Task: estimate the r2SCAN result for Pt2SbSn (space group P-6m2, no. 187).
Answer: spectral width of the hyperbolic regime 0.00 eV and ⟨ε_2^inter⟩ (800–2500 nm) 34

Q: What does r2SCAN+rVV10 give for SnTe5 (space group P2/m)?
A: The spectral width of the hyperbolic regime is 0.00 eV and the ⟨ε_2^inter⟩ (800–2500 nm) is 49.

Task: estimate the r2SCAN result for La6AlSi2 (space group Immm).
Answer: spectral width of the hyperbolic regime 0.00 eV and ⟨ε_2^inter⟩ (800–2500 nm) 40

Task: estimate the r2SCAN result for Ca3Rh7Zn2 (space group R-3m).
Answer: spectral width of the hyperbolic regime 0.00 eV and ⟨ε_2^inter⟩ (800–2500 nm) 59

Task: estimate the r2SCAN result for Bi3Hf5Zn (space group P6_3/mcm, no. 193).
Answer: spectral width of the hyperbolic regime 0.00 eV and ⟨ε_2^inter⟩ (800–2500 nm) 42

Q: What does r2SCAN give for MgIr2Al2 (space group P4/mbm)?
A: The spectral width of the hyperbolic regime is 0.48 eV and the ⟨ε_2^inter⟩ (800–2500 nm) is 36.

Task: estimate the r2SCAN result for GeIr4La2Sn3 (space group P-4m2, no. 115).
Answer: spectral width of the hyperbolic regime 0.00 eV and ⟨ε_2^inter⟩ (800–2500 nm) 34

Q: What does r2SCAN give for Pd3GaSb (space group P21/m)?
A: The spectral width of the hyperbolic regime is 0.00 eV and the ⟨ε_2^inter⟩ (800–2500 nm) is 39.